First-principles data

* methylated amorphous SiO2 (a model of SiOCH), with 2.8 Si-CH3 and 1.4 OH per nm², carrying the product of O-H* + RuCp2 → O-Ru(C5H5)* + CpH, H2 adsorbed, lateral cell area: 1.45 nm²: transition-state theory on HSE06-D3(BJ)//r2SCAN+rVV10 (remark: not checked against measurements; one patch of a glass that a learned potential made; the slab may have a lower form) Arrhenius activation energy of molecular desorption at 250 °C 0.41 eV, lg(k_des/s⁻¹), molecular desorption, T = 150 °C 10.5, lg(k_des/s⁻¹), molecular desorption, T = 250 °C 11.4, lg(k_des/s⁻¹), molecular desorption, T = 350 °C 12.0, lg(k_des/s⁻¹), molecular desorption, T = 450 °C 12.5
* bare Cu(111) surface, bis(tert-butylimido)bis(dimethylamido)molybdenum adsorbed, lateral cell area: 1.48 nm²: transition-state theory on rev-vdW-DF2//r2SCAN+rVV10 (remark: this method missed its lab check on desorption) Arrhenius activation energy of molecular desorption at 250 °C 1.18 eV, lg(k_des/s⁻¹), molecular desorption, T = 150 °C 8.6, lg(k_des/s⁻¹), molecular desorption, T = 250 °C 11.3
* bare Ru(0001) surface, (cyclopentadienyl)tris(dimethylamido)hafnium adsorbed on a full inhibitor layer of trimethylamine (bound by NMe3 → C3H8N* + ½ H2; 3.2 per nm²), less one molecule per cell,, lateral cell area: 1.57 nm²: transition-state theory on optB88-vdW//r2SCAN+rVV10 (remark: not checked against measurements; with estimated vibrations) Arrhenius activation energy of molecular desorption at 250 °C 1.08 eV, lg(k_des/s⁻¹), molecular desorption, T = 150 °C 6.3, lg(k_des/s⁻¹), molecular desorption, T = 250 °C 8.7, lg(k_des/s⁻¹), molecular desorption, T = 350 °C 10.4
* bare TiN(100), MoO2Cl2 adsorbed on a full inhibitor layer of 1,2,4-triazole (bound by triazole → C2H2N3* + ½ H2; 5.6 per nm²), 1.78 nm² cell: transition-state theory on optB88-vdW//r2SCAN+rVV10 (remark: not checked against measurements; with estimated vibrations) Arrhenius activation energy of molecular desorption at 400 °C 0.92 eV, lg(k_des/s⁻¹), molecular desorption, T = 250 °C 10.2, lg(k_des/s⁻¹), molecular desorption, T = 400 °C 12.2